- Fe₃Pd₂Pt [Pmmm, #47]: r2SCAN meta-GGA volume per atom 13.8 Å³ per atom
- Cs₂PtH₂ [I4/mmm, #139]: r2SCAN+rVV10 volume per atom 25.1 Å³ per atom